monoclinic Al9Si2O19B [Cm]; DFT-r2SCAN; wavenumber of the highest-lying longitudinal polar phonon 1391 cm^-1
orthorhombic Al2BiLaO6 [Imm2]; DFT-r2SCAN; wavenumber of the highest-lying longitudinal polar phonon 769 cm^-1
monoclinic MgAlO5P [P2_1/c]; DFT-r2SCAN; wavenumber of the highest-lying longitudinal polar phonon 1221 cm^-1
monoclinic PbLi2O3 [C2/c]; DFT-r2SCAN; wavenumber of the highest-lying longitudinal polar phonon 681 cm^-1
trigonal Mg5BaSb4 [P-3m1]; r2SCAN and r2SCAN+rVV10; wavenumber of the highest-lying longitudinal polar phonon 258 cm^-1
monoclinic MgBi2O4 [C2/m]; DFT-r2SCAN; wavenumber of the highest-lying longitudinal polar phonon 616 cm^-1
rhombohedral SrZnS2O8 [R-3]; DFT-r2SCAN; wavenumber of the highest-lying longitudinal polar phonon 1207 cm^-1
Ag2CuPO4 [P1]; DFT-r2SCAN; wavenumber of the highest-lying longitudinal polar phonon 1096 cm^-1
orthorhombic CdCu2SiTe2Se2 [Fmm2]; r2SCAN and r2SCAN+rVV10; wavenumber of the highest-lying longitudinal polar phonon 392 cm^-1
tetragonal NbTaCu6Te8 [P-4m2]; r2SCAN and r2SCAN+rVV10; wavenumber of the highest-lying longitudinal polar phonon 267 cm^-1
Ba2VS4 [P21/m]; r2SCAN+U+rVV10 and HSE06; wavenumber of the highest-lying longitudinal polar phonon 489 cm^-1
Sr2Sn(OH)8 [P21/c]; DFT-r2SCAN; wavenumber of the highest-lying longitudinal polar phonon 3768 cm^-1
Zn(OH)2 [P212121]; DFT-r2SCAN; wavenumber of the highest-lying longitudinal polar phonon 3417 cm^-1
trigonal Pt2MnO6 [P-31m]; r2SCAN and HSE06; wavenumber of the highest-lying longitudinal polar phonon 685 cm^-1
tetragonal Rb3SiF7 [P4/mbm]; DFT-r2SCAN; wavenumber of the highest-lying longitudinal polar phonon 783 cm^-1
hexagonal AlMgLa3S7 [P6_3]; DFT-r2SCAN; wavenumber of the highest-lying longitudinal polar phonon 492 cm^-1